Computed values

compound  symmetry  method  magnetization M [μB per atom]
Ga8IrTi2  P4/mmm  r²SCAN  0.00
InPtLaGe  Immm  r²SCAN  0.00
Bi2Np  P21/m  r²SCAN  0.00
ScPd  Pm-3m  GGA-PBE  0.00